Computed values

Bi2Si2O7 [C2/m], Si vacancy by r2SCAN with HSE06 band edges → unpaired electrons (charge +3) 1, unpaired electrons (charge +2) 0.00, unpaired electrons (charge +1) 1, unpaired electrons (charge -1) 1, unpaired electrons (charge -2) 0.00, unpaired electrons (charge -4) 0.00
Ba4Ti3O10 [Fmm2], Ti vacancy, site 8c at 0 0.14 0.49 by r2SCAN with HSE06 band edges (remark: further charges may be stable) → unpaired electrons (charge +2) 0.00, unpaired electrons (charge 0) 0.00, unpaired electrons (charge -3) 1, unpaired electrons (charge -4) 0.00
tetragonal Ag2MgS4Sn [P-42m, #111], tin-on-magnesium antisite (Sn_Mg) by r2SCAN with HSE06 band edges (remark: further charges may be stable) → unpaired electrons (charge +2) 0.00, unpaired electrons (charge +1) 1, unpaired electrons (charge 0) 0.00
tetragonal ordered Ge0.25Si0.75 [P-4m2, #115], substitutional nitrogen on the germanium site (N_Ge) by r2SCAN with HSE06 band edges → unpaired electrons (charge +1) 0.00, unpaired electrons (charge 0) 1, unpaired electrons (charge -1) 0.00
Sc3GaO6 [R-3], Zr on Sc's site by r2SCAN with HSE06 band edges (remark: further charges may be stable) → unpaired electrons (charge +1) 0.00, unpaired electrons (charge 0) 1
orthorhombic GeLi4O4 [Cmcm, #63], lithium self-interstitial (Li_i) by r2SCAN with HSE06 band edges → unpaired electrons (charge +1) 0.00, unpaired electrons (charge 0) 1
tetragonal CuInS4Si [I-4, #82], silicon-on-indium antisite (Si_In) by r2SCAN with HSE06 band edges → unpaired electrons (charge +1) 0.00, unpaired electrons (charge 0) 1, unpaired electrons (charge -1) 0.00
monoclinic Lu2O11Ti4 [C2/c, #15], substitutional chromium on the titanium site (Cr_Ti), at (0.11, 0.02, 0.82), Wyckoff 8f by r2SCAN with HSE06 band edges (remark: further charges may be stable) → unpaired electrons (charge +2) 0.00, unpaired electrons (charge +1) 1, unpaired electrons (charge 0) 2, unpaired electrons (charge -1) 3
rhombohedral AlCdSSb [R3m, #160], substitutional nickel on the aluminum site (Ni_Al) by r2SCAN+rVV10 with HSE06 band edges → unpaired electrons (charge 0) 1, unpaired electrons (charge -1) 2
tetragonal K2O12P4Sr [I-4, #82], potassium-on-strontium antisite (K_Sr) by r2SCAN with HSE06 band edges (remark: further charges may be stable) → unpaired electrons (charge 0) 1, unpaired electrons (charge -1) 0.00
tetragonal GeO6SbSc [P4_2nm, #102], germanium-on-scandium antisite (Ge_Sc) by r2SCAN with HSE06 band edges (remark: further charges may be stable) → unpaired electrons (charge +1) 0.00, unpaired electrons (charge 0) 1
orthorhombic GeMgO3 [Pbca, #61], magnesium monovacancy (V_Mg), 8c position, (x, y, z) = (0.16, 0.12, 0.51) by r2SCAN with HSE06 band edges (remark: further charges may be stable) → unpaired electrons (charge +2) 0.00, unpaired electrons (charge 0) 2, unpaired electrons (charge -1) 1, unpaired electrons (charge -2) 0.00